Simulation summary

hybrid DFT (HSE06) run on BaIrPdIn2 (#67), lead replacing indium (Pb_In) (5-fold site), site fraction 1/12 finished: substitutional energy = 0.23 eV
vdW-DF-cx run on ZrIrP (Pnma) finished: density of states N(E) averaged over approximately E_F ± 0.4 eV = 0.251 states/eV per atom
hybrid DFT (HSE06) run on Hf6CN2 (#162), neutral interstitial carbon (C_i), 27-atom supercell, referenced to the pure elements (remark: doubtful: it includes the strain energy of another functional's geometry) finished: formation enthalpy = -1.93 eV
DFT (PBEsol) run on Co3Cu2Al2 (R3m), (11-20) surface, 3.9 Å film finished: surface energy γ = 1.85 J m-2